Compound & Symmetry & Case & Functional & Remark & Result \\
\hline
amorphous carbon-doped silicon oxide (SiCOH) with a methyl/Si molar ratio of unity (represented by Si$_{22}$C$_{22}$O$_{33}$H$_{66}$) & - & reaction Si-O + H2S → Si-SH + H-O of one molecule with one Si-O bond, single typical site: bond length 1.61 Å, Si under attack with 3 O and 1 C neighbors, departing O with 2 Si neighbors and a bond angle of 149° & r2SCAN on r2SCAN+rVV10 geometries & not checked against measurements; the glass is a bond-switching model & energy of the molecule beside the bond before it reacts (relative to the free gas and the empty glass) -0.17 eV \\
an O vacancy with added 2 H near the interface of amorphous Al2O3 on ZnO(11-20) & - & 0.5 Å into the ZnO from interface 1 & DFT-r2SCAN & one site in one model; a metastable level in HSE06; the passivant doesn't stay bonded at the defect; a nearby site is lower; a lower state of another sort isn't counted; the same calculation in HSE06 missed its lab check & transition level above valence band of ZnO (+4/+3) 1.00 eV \\
adsorbate-free Cu(111) & - & O atom (bonded to C and Al, and to Cu of the surface; one of 2 alike) of intact adsorbed Al(OMe)3, surface coverage 1.14 nm⁻² & r2SCAN ΔSCF on r2SCAN+rVV10 geometries & not checked against measurements & core-level O 1s binding-energy shift (relative to O bonded to C and Al in gaseous Al(OMe)3, after adding the adsorbate-free surface's work function) -1.62 eV; initial-state part of the O 1s shift (relative to O bonded to C and Al in gaseous Al(OMe)3, after adding the adsorbate-free surface's work function) 1.18 eV; final-state (screening) part of the O 1s shift (relative to O bonded to C and Al in gaseous Al(OMe)3, after adding the adsorbate-free surface's work function) -2.80 eV \\
reaction Sc(Me-amd)Cp2* → Sc(cyclo[CCHCHCHCH])(Me-amd)(Cp)* + H* on Al/Sc-terminated Al3Sc(111) precovered with 10.3 Sc per nm² & - & 2.03 nm² cell, Me-amd: N,N'-dimethylacetamidinate & harmonic transition-state theory on RPBE//rev-vdW-DF2 & the barrier may be far too high, as the path may not begin at the reactant's lowest pose; the surface itself rearranges; the program warned about an electronic state; the barrier may be far too high, as the top wasn't joined to the reactant; no saddle, as the path falls straight to the products; may be too fast, as any rise to the separated fragments isn't counted & log10 of the reaction probability per collision from the gas (300 °C) -5.9 \\
tetragonal SrTiO$_{3}$(001) with TiO$_{2}$ termination, initially bare, after uptake of 7.4 HCl/nm² & - & reaction HCl(g) → HCl(surface, split or whole), periodic surface cell, 1.21 nm² in area & HSE06//r2SCAN+rVV10 & not checked against measurements; a rebuilt layer, which a real surface needn't reach & mean reaction energy (from zero up to this coverage) -1.33 eV; mean reaction energy (from 5.0 per nm² up to this coverage) -1.00 eV \\
baddeleyite (ZrO$_{2}$) & - & copper substituting for zirconium (Cu$_{\mathrm{Zr}}$), total magnetic moment 2 μB for q = +1 and 1 μB for q = 0 & HSE06 + one-dimensional multiphonon theory & the same atoms are lower as another defect; the host also self-traps holes; from an extrapolated curve; near or past the s-wave limit, so it only shows fast capture; such values missed their lab check badly, and real capture can be far faster & direct multiphonon capture cross-section at 300 K (hole capture at charge 0) 4.7e-15 cm²; direct multiphonon capture cross-section at 450 K (hole capture at charge 0) 5.3e-15 cm²; direct multiphonon capture coefficient at 300 K (hole capture at charge 0) 3e-08 cm³/s; activation energy of the capture cross-section near 300 K (hole capture at charge 0) 0.01 eV \\
gaseous GaCl3(NCMe) & - & name: (acetonitrile)trichlorogallium & G0W0@ωB97X-D3(BJ)//ωB97X-D3(BJ) & not checked against measurements & binding energy of occupied level 8 (counted from the highest, with levels of like energy grouped) 17.8 eV; binding energy of occupied level 9 (counted from the highest, with levels of like energy grouped) 19.3 eV; binding energy of occupied level 10 (counted from the highest, with levels of like energy grouped) 23.9 eV; binding energy of occupied level 11 (counted from the highest, with levels of like energy grouped) 24.6 eV; binding energy of occupied level 12 (counted from the highest, with levels of like energy grouped) 26.7 eV; binding energy of occupied level 13 (counted from the highest, with levels of like energy grouped) 27.1 eV \\
zinc-blende SiGe & F-43m & vacancy of Si next to interstitial H, an ordered alloy, net spin 0 μB at charge +1 and 1 μB at charge 0 & DFT-r2SCAN & one charge would lose its carrier to a band & mass-weighted displacement ΔQ between the charge states (+1/0) 2.93 amu^½ Å; largest displacement of an atom between the charge states (+1/0) 0.18 Å \\
a-InGaZnO (In:Ga:Zn = 10:1:1) & - & O atom (bonded to 4 In; 3.70 Å from the defect) at an O vacancy (charge +2; the missing O was bonded to 2 In and 1 Zn; nearest metals In at 2.4 Å, Zn at 2.5 Å, In at 2.6 Å, In at 3.3 Å and In at 3.6 Å) & DFT-r2SCAN & not checked against measurements; a learned potential made the glass; the structure isn't a minimum in HSE06; includes a lasting rearrangement of the glass; without the cell's charged background, about 0.2 eV higher per unit of positive charge; with the core hole its sign may differ & initial-state O 1s binding-energy shift (relative to its element's mean in the defect-free film) 0.41 eV; initial-state O 1s binding-energy shift (relative to the same atom without the defect) -0.23 eV \\
c-BN & - & interstitial tungsten atom (W$_{\mathrm{i}}$), charge-neutral & DFT-PBEsol & from a small supercell, whose images affect the defect strongly & on-site force constant of W (softest direction) 68.5 eV/Å²; on-site force constant of W (intermediate direction) 72.6 eV/Å²; on-site force constant of W (stiffest direction) 81.5 eV/Å² \\
hydroxylated hexagonal La2O3(0001), with 10.0 OH per nm² & - & surface O atom (bonded to 2 H and 2 La; donating 2 H bonds to O; 0.3 Å above the adsorbate-free surface's top heavy atom) beside intact adsorbed hexafluoroacetylacetone (enol), coverage 0.83 per nm² & r2SCAN+rVV10 & one of several forms of this termination; the surface is metastable, as it has a lower form; a bond of the surface opens & shortest bond length O-H 0.97 Å; longest bond length O-H 1.00 Å; shortest bond length O-La 2.57 Å; longest bond length O-La 3.05 Å; shortest hydrogen-bond length from H to its acceptor (donated to O) 1.66 Å \\
AlN (aluminum nitride) & - & complex formed by gallium substituting for aluminum and germanium substituting for aluminum (Ga$_{\mathrm{Al}}$–Ge$_{\mathrm{Al}}$), charge -1, atom: Ge with 3 N at 2.01 to 2.02 Å, part of the defect & PBEsol ΔSCF on r2SCAN geometries & such values missed their lab check & core-level Ge 2p binding-energy shift (relative to Ge on Al's site at charge +1) -2.49 eV \\